Computed values

At the r2SCAN+rVV10 level, ThPtHg (P-6m2) shows a calculated VBM–CBM gap of 0.0 eV. At the r²SCAN level, Cs3CdGaO4 (P212121) shows a mass density of 5.30 g/cm^3, an energy relative to competing phases of -21 meV/atom and a cohesion energy of 3.55 eV atom⁻¹. At the r²SCAN level, Ca2 Co3 N3 Sr1 (Cmmm, no. 65) shows a modulus of elasticity in shear of 57 GPa and a Young's modulus of 142 GPa. At the r²SCAN level, Ag1 O2 Y1 (P63/mmc, no. 194) shows an orientationally averaged coefficient of linear thermal expansion αL at 300 K from fully quasiharmonic r²SCAN calculations of 3.7 10⁻⁶/K and a percentage of the positive CTE contribution offset by negative-Grüneisen modes at 300 K (r2SCAN) of 37 %. At the r²SCAN level, O7 Sc3 Ta1 (C2/m, no. 12) shows a bulk modulus K of 158 GPa. According to HSE06+D3, Ba3Mg4Cd2As6 (I4/mmm) has a calculated direct band gap of 1.07 eV, a calculated SOC-corrected band gap of 0.97 eV, a mass density of 5.38 g/cm^3 and an energy relative to competing phases of 28 meV/atom. At the r²SCAN level, F6 Hg6 O6 Te1 (R-3, no. 148) shows a magnetic moment of 0.0 Bohr magnetons per atom. According to r²SCAN, the (111) A15 Ta3Ge surface has an E_surf of 2.1 J/m2. At the r2SCAN+rVV10 level, Hg3 I2 Te2 (I213, no. 199) shows a formation enthalpy of -0.3 eV atom⁻¹. At the a photodiode's simulation (drift-diffusion, with HSE06's gap and AMSET on r2SCAN's bands) level, wurtzite zinc telluride (wavelength: 355, thickness: 2000, diameter: 50, bias: 3, gap: HSE06, bands: semilocal) shows a quantum efficiency η at λ = 355 nm of 100 %. At the PBEsol level, C8 Ca1 Mo2 Sc3 V2 (P3m1, no. 156) shows a magnetic moment of 0.0 Bohr magnetons per atom. According to r2SCAN+U, Cu2Be4O5 (C2) has a mass density of 4.50 g/cm^3 and an energy relative to competing phases of 217 meV/atom.